Computed values

α-quartz silica, sulfur substitutional on oxygen (S_O), charge +1, spin 1/2, about C1 symmetry, nucleus: O with 2 Si at 1.59 to 1.64 Å, 2.9 Å from the atom with the most spin by HSE -> ¹⁷O Fermi contact term -1.74 MHz, anisotropic ¹⁷O hyperfine coupling constant b (A∥ = a + 2b) -4.72 MHz, ¹⁷O CQ -5.30 MHz, quadrupole asymmetry parameter 0.24, N↑ − N↓ in the atom's Voronoi cell 0.026 electrons, spin-up minus spin-down p occupation in the atom's PAW sphere 0.021 electrons